Simulation summary

GW (G₀W₀@PBE) run on loellingite iron diarsenide finished: calculated minimum direct band gap = 0.609 eV